First-principles data

With SOGGA11, we obtain for orthorhombic MoWPt₄Co₂ (space group Amm2) (periodic 1/1 multilayer) a magnetic moment of 0.12 μB/atom.
Calculations on orthorhombic LiMgYAg (space group Pmm2) (periodic 2/2 multilayer) with r²SCAN yield an average distance from Li to its 8 nearest neighbors of 3.030 Å.
Calculations on hexagonal ZrTiTe₂ (space group P6̄m2) (periodic 1/1 multilayer) with r²SCAN-L yield an electronic density of states near the Fermi level (within about 0.4 eV) of 0.437 states/eV per atom.
Calculations on monoclinic AlGaTeSSe (space group Pc) (periodic 2/2 multilayer) with GGA-PBEsol yield a directionally averaged hole effective mass (harmonic mean) of 0.488 m_e.
With r²SCAN, we obtain for Sc6AsPS4 (space group Pmmm) (1 + 1 superlattice) an average distance from P to its 6 nearest neighbors of 2.607 Å.
Calculations on orthorhombic RbGaS₂ (space group Ama2) with HSE yield a computed band gap E_g of 4.02 eV.
Calculations on trigonal LaAgCdP₂ (space group P3m1) with GGA-PBEsol yield a formation enthalpy of -0.72 eV per atom.
With LDA, we obtain for PdAu4 (space group Immm) an electronic density of states near the Fermi level (within about 0.4 eV) of 0.366 states/eV per atom.
Calculations on hexagonal TlInSb₄ (space group P6/mmm) (periodic 2/2 multilayer) with LDA yield an electronic density of states near the Fermi level (within about 0.4 eV) of 0.493 states/eV per atom.
With r²SCAN+rVV10, we obtain for monoclinic Ge₂STe (space group Pm) an average distance from S to its 3 nearest neighbors of 2.466 Å.
With SevenNet-0 (machine-learned potential), we obtain for tetragonal ScInN₂ (space group P4̄m2) (periodic 1/1 multilayer) a mean atomic volume of 15.3 Å3/atom.
Calculations on cubic La₂AgPb (space group Fm3̄m) with r²SCAN yield a lattice constant a of 7.848 Å, a D_calc of 8.147 g/cc, a mean nearest-neighbour distance of 3.398 Å and an average distance from Ag to its 8 nearest neighbors of 3.398 Å.